DFT results

Crystal, Case, Method, Zero-point energy [eV]
gaseous La(OH), name: hydroxolanthanum, ωB97X-D3(BJ), 0.330